Simulation summary

Q: What does r²SCAN ΔSCF on r²SCAN+rVV10 geometries give for a surface Ru atom (bonded to 9 Ru, and to W of the adsorbate; 0.1 Å below the adsorbate-free surface's top heavy atom) beside intact adsorbed W(NtBu)2(NMe2)2 on pristine ruthenium (0001) substrate (coverage 0.63 per nm²) (remark: its lab check passed, but had no case like this; partly dissociated, with a bond stretched by over 18%; at best metastable, as a reacted form is lower)?
A: The binding energy of the Ru 3d5/2 photoemission line (zero at the Fermi level, calibrated using one measured line) is 279.76 eV, the ΔE$_B$(Ru 3d5/2) relative to the substrate line is -0.23 eV, the Ru 3d5/2 initial-state shift vs. the substrate line is -0.34 eV and the final-state term of ΔE$_B$(Ru 3d5/2) relative to the substrate peak is 0.11 eV.

Task: estimate the RPBE ΔSCF on r²SCAN+rVV10 geometries result for a Ru atom (in O3Ru; bonded to 3 O, and to Si and 2 Co of the surface) of reacted RuO4 (split into O3Ru (on Co and Si) and O (on Co and Si)) on adsorbate-free (111) surface of CoSi$_2$ with Si/Co/Si as its top three atomic layers (coverage 0.91 per nm²) (remark: its lab check passed, but had no case like this; its calibration, in a metal, may not carry over; other products may be lower; less sure for a transition metal in a compound).
Answer: binding energy of the Ru 3d5/2 photoemission line (zero at the Fermi level, calibrated using one measured line) 279.94 eV

Task: estimate the RPBE ΔSCF on r²SCAN+rVV10 geometries result for a Ru atom (bonded to H and 6 C, and to 4 Cu of the surface) of intact adsorbed Ru(EtCp)2 on pristine copper (100) substrate (coverage 0.99 per nm²) (remark: its lab check passed, but had no case like this; partly dissociated, with a bond stretched by over 18%; its calibration, in a metal, may not carry over; less sure for a transition metal in a compound).
Answer: binding energy of the Ru 3d5/2 photoemission line (zero at the Fermi level, calibrated using one measured line) 279.61 eV

Q: What does PBEsol ΔSCF on r²SCAN+rVV10 geometries give for a Ru atom (bonded to 4 O) of intact adsorbed RuO4 on pristine platinum (111) substrate (coverage 0.94 per nm²) (remark: its lab check passed, but had no case like this; its calibration, in a metal, may not carry over; less sure for a transition metal in a compound)?
A: The binding energy of the Ru 3d5/2 photoemission line (zero at the Fermi level, calibrated using one measured line) is 282.61 eV.